crystal; space group; method; remark; mixing energy relative to InGaSb2 and InGaAs2 in the R3m structure [meV per atom]
Ga3In3Sb2As4; Cm, no. 8; PBE0; doubtful: it includes the strain energy of another functional's geometry; 14.58